DFT results

DFT (r2SCAN) gives the Be–In complex (Be_i–In_Ga) in wurtzite gallium(III) nitride (P63mc) a pair binding energy (energy cost of separating the pair) for In_Ga[0] + Be_i[2+] → (In_Ga-Be_i)[2+] of 0.30 eV.
hybrid DFT (HSE06) predicts that the H–Ga complex (H_i–Ga_Si) in 4H-carborundum (P63mc) has a pair binding energy (energy cost of separating the pair) for Fermi energy at the valence band edge of 0.99 eV, a pair binding energy (energy cost of separating the pair) for Fermi energy at mid-gap of 1.22 eV, a pair binding energy (energy cost of separating the pair) for Fermi energy at the conduction band edge of -0.43 eV and a pair binding energy (energy cost of separating the pair) for neutral defects of 3.33 eV.
DFT (r2SCAN) predicts that the Zr–Al complex (ZrY–AlY) in cubic yttrium(III) oxide (Ia-3) has a pair binding energy (energy cost of separating the pair) for Al_Y[+] + Zr_Y[+] → (Al_Y-Zr_Y)[2+] of -0.03 eV, a pair binding energy (energy cost of separating the pair) for Al_Y[0] + Zr_Y[+] → (Al_Y-Zr_Y)[+] of 0.16 eV, a pair binding energy (energy cost of separating the pair) for Al_Y[0] + Zr_Y[0] → (Al_Y-Zr_Y)[0] of 0.22 eV and a pair binding energy (energy cost of separating the pair) for Al_Y[-] + Zr_Y[0] → (Al_Y-Zr_Y)[-] of 0.19 eV.
hybrid DFT (HSE06) predicts that the Sr–Al complex (SrZr–AlZr) in monoclinic zirconium oxide (P21/c) (remark: the host may rearrange around Al_Zr–Sr_Zr(-1); the host may rearrange around Sr_Zr(0)) has a pair binding energy (energy cost of separating the pair) for Al_Zr[-] + Sr_Zr[0] → (Al_Zr-Sr_Zr)[-] of 1.65 eV.
hybrid DFT (HSE06) predicts that a silicon divacancy (VSi–VSi) in zinc-blende SiGe (F-43m) (ordered arrangement of the alloy atoms) (remark: v_Si–v_Si(-2) can rearrange into a lower defect; v_Si–v_Si can rearrange into a lower defect) has a pair binding energy (energy cost of separating the pair) for Fermi energy at the conduction band edge of -0.21 eV.
DFT (r2SCAN) predicts that F on O's site next to N on O's site in α-Al2O3 (R-3c) has a pair binding energy (energy cost of separating the pair) for F_O[+] + N_O[2+] → (F_O-N_O)[3+] of -0.61 eV, a pair binding energy (energy cost of separating the pair) for F_O[+] + N_O[+] → (F_O-N_O)[2+] of -0.38 eV, a pair binding energy (energy cost of separating the pair) for F_O[+] + N_O[0] → (F_O-N_O)[+] of 0.16 eV, a pair binding energy (energy cost of separating the pair) for F_O[+] + N_O[-] → (F_O-N_O)[0] of 0.74 eV and a pair binding energy (energy cost of separating the pair) for F_O[-] + N_O[-] → (F_O-N_O)[2-] of -0.06 eV.
hybrid DFT (HSE06) gives the S–C complex (SO–CO) in α-quartz silicon dioxide (P3221) (remark: C_O–S_O(+3) may not be converged) a pair binding energy (energy cost of separating the pair) for C_O[2+] + S_O[+] → (C_O-S_O)[3+] of 0.73 eV.
PBE0 predicts that the La–Al complex (LaHf–AlHf) in ferroelectric orthorhombic hafnium dioxide has a pair binding energy (energy cost of separating the pair) for Al_Hf[-] + La_Hf[-] → (Al_Hf-La_Hf)[2-] of 0.21 eV.
PBE0 gives the vacancy–Si complex (VO–SiZn) in wurtzite zinc(II) oxide a pair binding energy (energy cost of separating the pair) for Si_Zn[2+] + v_O[0] → (Si_Zn-v_O)[2+] of -1.17 eV.
DFT (r2SCAN) gives the H–F complex (H_i–F_O) in C-type scandium(III) oxide a pair binding energy (energy cost of separating the pair) for F_O[+] + H_i[+] → (F_O-H_i)[2+] of -0.17 eV, a pair binding energy (energy cost of separating the pair) for F_O[+] + H_i[-] → (F_O-H_i)[0] of 0.41 eV, a pair binding energy (energy cost of separating the pair) for F_O[0] + H_i[-] → (F_O-H_i)[-] of 0.20 eV and a pair binding energy (energy cost of separating the pair) for F_O[-] + H_i[-] → (F_O-H_i)[2-] of -0.04 eV.
DFT (r2SCAN) predicts that a vacancy of In next to a vacancy of O in bixbyite In2O3 (Ia-3) has a pair binding energy (energy cost of separating the pair) for v_In[3-] + v_O[2+] → (v_In-v_O)[-] of 3.19 eV.
hybrid DFT (HSE06) predicts that the Ti–P complex (TiSi–PSi) in β-trisilicon tetranitride (P63/m) has a pair binding energy (energy cost of separating the pair) for P_Si[+] + Ti_Si[0] → (P_Si-Ti_Si)[+] of 0.18 eV, a pair binding energy (energy cost of separating the pair) for P_Si[+] + Ti_Si[-] → (P_Si-Ti_Si)[0] of 0.94 eV and a pair binding energy (energy cost of separating the pair) for P_Si[-] + Ti_Si[-] → (P_Si-Ti_Si)[2-] of 0.20 eV.